[ωB97X-D3(BJ)] gaseous Co(SiClF2)Cl (remark: a ground state's spin is unsure): molecular dipole moment = 0.88 D
[HSE06 on r²SCAN geometries] indium zinc oxide (amorphous, 1 In per 3 Zn), Zn atom (bonded to 3 O; 1.15 Å from the defect) at an O vacancy (charge 0; the missing O was bonded to 4 Zn; nearest metals Zn at 1.2 Å, Zn at 1.5 Å, Zn at 2.6 Å, Zn at 3.0 Å and Zn at 3.0 Å) (remark: such values missed their lab check; a learned potential made the glass; it may ionize in a larger cell; includes a lasting rearrangement of the glass): ⁶⁷Zn quadrupolar coupling constant C_Q = -15.3 MHz
[DFT-LDA] Ge/Ce co-substituted Pca2₁ Hf₀.₅Zr₀.₅O₂ (Ge on 3.12% of cation sites, Ce on 3.12% of cation sites), cell relaxed to zero stress, single Hf₁₅Zr₁₅GeCeO₆₄ SQS, lowest-energy polarization inversion path found with no imposed uniformity, 32 f.u. (remark: not checked against measurements): switching barrier E_b = 27.9 meV per formula unit
[B3LYP-D4/C-PCM with no outer waters] aqueous [Hg(NH₂OH)₂(H₂O)₃]²⁺ ion, distorted square pyramidal, singlet, ligand bound by 2 amine N, protonated at O on N ×2; ligand, in any protonation state: hydroxylamine: maximum harmonic frequency ω_max = 3844 cm⁻¹
[HSE06-D3(BJ)//r²SCAN+rVV10] α-cristobalite SiO₂ (101) slab, NH₂ coverage 4.9 nm⁻², etch step (*O)3SiF + HF(g) → (*O)2SiF2 + *OH (HF breaking the Si-O back bond), simulation box with 1.63 nm² in-plane area (remark: the surface is metastable, as it has a lower form): computed initial thin-slab band gap including surface states = 5.93 eV, energy of the highest occupied state of the initial slab, referenced to vacuum = -6.62 eV, pre-reaction lowest unoccupied energy level of the slab with respect to vacuum = -0.69 eV, computed electronic gap of the thin slab model at the TS geometry, counting surface states = 6.12 eV, computed thin-slab band gap including surface states with the products adsorbed = 5.99 eV
[r²SCAN+rVV10//rev-vdW-DF2] the reaction 1.362 W(s) + CH3OH(g) → 0.02128 W17O47(s) + WC(s) + 2 H2(g) (remark: not checked against measurements): reaction energy (electronic) = -1.20 eV, ΔG_rxn (200 °C, each gas at 1 bar) = -1.90 eV, ΔG_rxn (300 °C, each gas at 1 bar) = -1.96 eV, ΔG_rxn (400 °C, each gas at 1 bar) = -2.02 eV
[harmonic transition-state theory on RPBE//rev-vdW-DF2] reaction AlI3* → AlI2* + I* on Al-terminated θ-CuAl2(001) precovered with 15.7 Al per nm², slab area 1.46 × 10⁻¹⁴ cm² per cell (remark: an adsorbed state may be short-lived; may be too fast, as any rise to the separated fragments isn't counted): log10(k_1/s⁻¹), forward step, T = 200 °C = 11.7, log10(k_1/s⁻¹), forward step, T = 300 °C = 11.8, log10(k_1/s⁻¹), forward step, T = 400 °C = 11.9
[r²SCAN+rVV10//rev-vdW-DF2] H₂ adsorbed on the Cl-precovered Si-terminated C54-TiSi₂(111) surface (10.3 Cl/nm²), slab area 1.36 × 10⁻¹⁴ cm² per cell (remark: the same calculation in rev-vdW-DF2 missed its lab check on clean surfaces; the surface itself rearranges; the layer rearranges into a lower form than its reference; an adsorbed state may be short-lived; the layer has a lower arrangement that the search missed; may include a further rebuilding of the surface): adsorption energy E_ads (negative = bound) = -0.08 eV, shift in adsorption energy vs. the clean surface (positive if weaker) = -0.03 eV
[r²SCAN+rVV10] 4H-SiC(112̄0) with hydrogen surface termination, reaction AlCH3(g) + H* → AlH(CH3)* (insertion in a surface bond) at a surface Si atom, simulation box cross-sectional area: 1.07 nm2: length of the newly formed Al–Si bond in the product = 2.49 Å, length of the newly formed Al–H bond in the product = 1.60 Å
[LAK on r²SCAN+rVV10 geometries] 2H-MoTe2 (P63/mmc) with Re on 3.12% of the Mo sites (4.1×10²⁰ cm⁻³), bulk layered crystal, periodic array of neutral dopants, at the undoped r2SCAN+rVV10 lattice, site symmetry mm2, no spin-orbit coupling (remark: not checked against measurements; another form is close in energy, and other methods may prefer it): shift of the valence band maximum on doping, referenced to the host atomic cores = -0.009 eV, band-unfolding weight of the VBM state = 87 %, Re character at the top of the valence band = 3.1 %, difference in valence band edge energy between spin channels (minority minus majority) = 0.047 eV, change in CBM energy due to doping, with the host atom cores as reference = -0.012 eV, band-unfolding weight of the CBM state = 90 %
[r²SCAN+rVV10] ZnEt2 adsorbed on bare WC(0001), ending in W, molecular adsorption, coverage 1.14 nm⁻² (remark: at best metastable, as a reacted form is lower in r2SCAN+rVV10): net Bader charge of the adsorbate = -0.35 e, work function shift upon adsorption = -0.72 eV
[r²SCAN ΔSCF] amorphous Al2O3 between W(110) electrodes with 6.2 more O per nm², O atom (bonded to 1 Si at 1.66 Å and 3 Al at 1.96 to 2.05 Å; bonded to the added Si; 3.2 Å into the amorphous Al2O3 from the electrode's outer plane) at Si on Al's site (3.1 Å into the amorphous Al2O3 from the electrode's outer plane) in a stack (remark: atoms' shifts narrowly missed their lab check; one small model of the interface; the stack has a lower, rebuilt form; includes a wider rearrangement of the stack): O 1s binding energy shift with respect to the same atom without the defect = 0.73 eV
[r²SCAN+rVV10] fluorinated monoclinic HfO2(-111), with 18.3 F per nm², surface Hf atom (bonded to 4 F and 4 O; 2.2 Å below the adsorbate-free surface's top heavy atom) beside intact adsorbed SiH3(NiPr2), coverage 0.76 per nm² (remark: the surface is metastable, as it has a lower form; a bond of the surface opens): minimum Hf–F bond length = 1.90 Å, max. Hf-F bond distance = 2.22 Å, minimum Hf–O bond length = 2.10 Å, max. Hf-O bond distance = 2.42 Å
[RPBE ΔSCF on r²SCAN+rVV10 geometries] bare Pnma-NiSi(010) (shortest cell edge along b), Si atom (bonded to 3 C and N; one of 2 alike) of intact adsorbed SiMe3(NHSiMe3), adsorbate coverage of 0.44 per nm² (remark: not checked against measurements; the thin slab distorts; the surface is metastable, as it has a lower form; at best metastable, as a reacted form is lower): core-level Si 2p3/2 binding-energy shift (relative to Si bonded to N and 3 C in gaseous SiMe3(NHSiMe3), after adding the adsorbate-free surface's work function) = 0.35 eV
[optB88-vdW//rev-vdW-DF2] formation of ring-opened SiHN(CH₂CH(CH₃)(O))(CH₃)₂* from cyclo[CH(CH₃)CH₂N(CH₃)₂SiHO]* on Ni(111) (remark: the same calculation in rev-vdW-DF2 missed its lab check): activation barrier relative to the adsorbed reactant = 1.23 eV
[r²SCAN+rVV10//rev-vdW-DF2] adlayer of CH₃C on Al-terminated D023-ZrAl₃(110), slab area 1.47 × 10⁻¹⁴ cm² per cell (remark: not checked against measurements; may be too high, as it was run without spin): mean formation energy per adsorbate at 0.7 per nm², against CH₄(g) and H₂(g) = 2.14 eV, mean formation energy per adsorbate at 2.7 per nm², against CH₄(g) and H₂(g) = 2.32 eV, mean formation energy per adsorbate at 4.1 per nm², against CH₄(g) and H₂(g) = 2.35 eV, mean formation energy per adsorbate at 5.4 per nm², against CH₄(g) and H₂(g) = 2.40 eV, mean formation energy per adsorbate at 6.8 per nm², against CH₄(g) and H₂(g) = 2.45 eV
[r²SCAN on r²SCAN+rVV10 geometries] Ta(110) (clean surface), surface Ta atom (bonded to 10 Ta, and to Cl of the adsorbate; 0.1 Å above the adsorbate-free surface's top heavy atom; one of 6 alike) beside the adsorbed product of the step TiCl3* → TiCl2* + Cl* (earlier: TiCl4 dissociates at its bond to Cl), adsorbate coverage of 0.81 per nm² (remark: may be in another magnetic state; the product may have lower forms): Bader charge on Ta in the ground state = 0.12 e, q_Bader(Ta) with the core hole (hole charge included) = -0.60 e
[r²SCAN+rVV10//rev-vdW-DF2] reaction H2* + Cl* → HCl* + H* on Si-terminated MnP-type RhSi(011) (axes b < a < c) precovered with 8.8 Cl per nm², slab area 1.58 × 10⁻¹⁴ cm² per cell (remark: not checked against measurements): reaction energy at infinite separation of the adsorbed species = -0.03 eV
[r²SCAN-D4/SMD//B3LYP-D4 with 12 explicit outer waters] the aqueous equilibrium [Fe(C3H4N2)2(H2O)4]³⁺ ⇌ [Fe(C3H4N2)2(OH)(H2O)3]²⁺ + H⁺, ligand, in any protonation state: imidazole (remark: the same calculation in ωB97M-V/SMD missed its lab check; the method's mean absolute error on like measurements is 2.6 log units): dissociation constant (pKa, 25 °C) = 1.4
[G0W0@ωB97X-D3(BJ)//ωB97X-D3(BJ)] gaseous Rh(iPr-amd)(C2H4), name: (N,N'-diisopropylacetamidinato)(ethylene)rhodium (remark: not checked against measurements): IE of occupied level 1, numbered from the top with degenerate levels merged = 6.8 eV, IE of occupied level 2, numbered from the top with degenerate levels merged = 7.8 eV, IE of occupied level 3, numbered from the top with degenerate levels merged = 7.9 eV, IE of occupied level 4, numbered from the top with degenerate levels merged = 8.5 eV, IE of occupied level 5, numbered from the top with degenerate levels merged = 9.6 eV, IE of occupied level 6, numbered from the top with degenerate levels merged = 10.6 eV
[HSE06 on r²SCAN geometries] a-InGaZnO (In:Ga:Zn = 1:1:2), O atom (bonded to 2 In and 2 Zn; 3.67 Å from the defect) at interstitial H (charge -1; as a hydroxyl; nearest metals Zn at 2.2 Å, In at 2.4 Å, Zn at 2.4 Å, Zn at 2.7 Å and Zn at 3.0 Å) (remark: such values missed their lab check; a learned potential made the glass; it may ionize in a larger cell; metals trap two of the electrons, and in HSE06 such forms are almost never as stable as charge +1; the sign means little, as η is near 1): nuclear quadrupole coupling constant C_Q of ¹⁷O = -2.83 MHz
[harmonic transition-state theory on optB88-vdW//rev-vdW-DF2] the reaction Hf(CH3)2* → Hf(CH2)(CH3)* + H* on Si-terminated HfSi(210) (axes b < c < a) (remark: the same calculation in rev-vdW-DF2 missed its lab check on barriers): log10(k_1/s⁻¹), forward step, T = 200 °C = 2.9, log10(k_1/s⁻¹), forward step, T = 300 °C = 4.7, log10(k_1/s⁻¹), forward step, T = 400 °C = 5.9, log10 of the reverse rate coefficient in s⁻¹ per surface site at 300 °C, for unit coverages of the reacting species = 8.0
[optB88-vdW on rev-vdW-DF2 geometries] Si(110):H (1 H per topmost Si), ordered monolayer of the alkene C14H28 (Si-H* + R-CH=CH2 → Si-CH2CH2R*, R = dodecyl) (remark: this kind of calculation missed its lab check): packing density with the lower energy per molecule (3.19 vs. 4.79) = 4.79 molecules/nm²
[RPBE on rescaled r²SCAN geometries] NbAs in I41md, free-standing 0.69 nm thick (100) film, 4 atomic layers (remark: functionals differ widely on its moments): density of states at the Fermi level = 0.877 states/(eV atom)